First-principles data

## Ga4CuIr3Sr2 (100) (space group P-4m2, no. 115), outermost layer SrIr2Ga2, subsurface SrIrCuGa2
DFT-r2SCAN results
work function φ: 3.70 eV

## LiCa2Si3 (space group Pnnm), (110) surface, ending in Ca over Si and Li
DFT-r2SCAN results
work function φ: 3.39 eV

## Ag2B2SeS3 (space group C2, no. 5), substitutional F on the Se site (FSe)
r2SCAN with HSE06 band edges results
number of unpaired electrons in the +1 charge state: 0.00
number of unpaired electrons in the 0 charge state: 1
number of unpaired electrons in the -1 charge state: 0.00

## Y2Ba3O6 (103) (space group I4/mmm, no. 139), outermost layer Ba, subsurface 2 O, from the bulk band edges
DFT-r2SCAN results
electron affinity (EA): 0.16 eV

## TiZrPb2O6 (space group R3m, no. 160), interstitial H (H_i), in the growth that favours it most
r2SCAN with HSE06 band edges results
defect formation energy at mid-gap: 0.76 eV

## BeHgS2 (110) (space group Pna2_1, no. 33), outermost layer HgS, subsurface HgS, from the bulk band edges
DFT-HSE06 results
electron affinity (EA): 3.78 eV

## TiNaRbO3 (10-1) (space group C2/c, no. 15), outermost layer O, subsurface RbNaTiO
DFT-r2SCAN results
outward relaxation of surface O atoms relative to the slab center: 0.08 angstrom

## HfCoCl6 (space group C2/c, no. 15)
r2SCAN+U+rVV10 results
1L electron affinity: 4.70 eV
monolayer total magnetic moment: 3 μB per formula unit
geometric thickness of one layer (without vdW radii): 2.85 angstrom
repeat distance per layer in the bulk: 5.86 angstrom
shortest interatomic distance between layers: 3.65 angstrom

## Mg2P2Se6 (space group R-3, no. 148), interstitial H (H_i), in the growth that favours it most
r2SCAN+rVV10 with HSE06 band edges results
defect formation energy at mid-gap: 1.57 eV

## NbGaCa4O8 (10-2) (space group P2_1/c, no. 14), outermost layer Ca, subsurface O
DFT-r2SCAN results
surface energy γ: 1.07 J m-2

## MnOHCl (100) (space group Pnma, no. 62), outermost layer Cl (out of OHCl), subsurface Mn, OH (out of OHCl), OHCl, Mn, Mn, OHCl and OHCl, from the bulk band edges
DFT-HSE06 results
valence band maximum below the vacuum level: 7.95 eV

## SrHf0.5Ru0.5O3 (space group I4/mcm), random alloy
DFT-r2SCAN results
remark: The cell didn't keep the structure that is given, since the atoms of one kind of site moved 0.26 Å together, so its values are those of a distorted form
formation energy: -2.85 eV per atom

## olivine-type Al2MgS4, substitutional Fe on the Mg site (FeMg), in the growth that favours it most
r2SCAN with HSE06 band edges results
remark: further charges may be stable
defect formation energy at mid-gap: 0.26 eV

## GaN, defect pair of substitutional Al on the Ga site and substitutional Sn on the Ga site (AlGa–SnGa)
DFT-HSE06 results
remark: shallow levels aren't counted
most favorable charge state for all EF from VBM to CBM: 1 e

## CrMn2SbO6 (001) (space group P2_1/c, no. 14), outermost layer Mn2O2, subsurface 2 O, from the bulk band edges
DFT-HSE06 results
electron affinity (EA): 2.26 eV

## Ta2AlC MAX phase (space group P63/mmc), (10-10) surface, ending in half a plane of C over Ta2Al
DFT-r2SCAN results
outward relaxation of surface C atoms relative to the slab center: -0.09 angstrom

## InGaZnO4 (space group P2/m), F on O's site next to W on In's site, an ordered alloy
DFT-HSE06 results
remark: F_O–W_In(+4) may not be converged; W_In(+3) may not be converged
pairing energy (positive = bound) for F_O^• + W_In^••• -> (F_O-W_In)^••••: -0.92 eV

## Ag2GeTe3 (11-1) (space group Cc, no. 9), outermost layer half a layer of Ag, subsurface Te
r2SCAN+rVV10 results
work function φ: 5.00 eV

## SmKS2 (10-14) (space group R-3m, no. 166), outermost layer S, subsurface KSm, from the bulk band edges
r2SCAN+rVV10 results
remark: 4f levels left out
electron affinity (EA): 2.59 eV

## Al2Mg2S5 (space group P-3m1, no. 164), Al antisite on the S site (AlS), site 2d at 1/3 2/3 0.39
DFT-HSE06 results
remark: further charges may be stable
(3+/+) CTL below the CBM: 1.46 eV
(+/−) CTL above the VBM: 1.85 eV
(+/−) CTL below the CBM: 1.09 eV
(−/3−) CTL above the VBM: 2.43 eV
(−/3−) CTL below the CBM: 0.51 eV

## WN (space group Cm, no. 8)
DFT-r2SCAN results
W–N nearest-neighbor distance: 2.08 angstrom

## Ta3Ge (space group P42/n), (001) surface, ending in Ta (out of TaGe) over Ge (out of TaGe) and Ta
DFT-r2SCAN results
work function φ: 4.35 eV

## CdCu2GeTe2Se2 (space group Fmm2, no. 42), substitutional N on the Se site (NSe), in the growth that favours it most
r2SCAN+rVV10 with HSE06 band edges results
E_f(q = 0, EF = E_VBM): 2.90 eV
E_f(q = -1, EF = E_VBM): 2.93 eV

## Hg2TeBr3 (space group P2_1/c, no. 14)
r2SCAN+rVV10 results
exfoliation energy of the unrelaxed monolayer: 27.4 meV Å⁻²
repeat distance per layer in the bulk: 5.57 angstrom
shortest interatomic distance between layers: 3.07 angstrom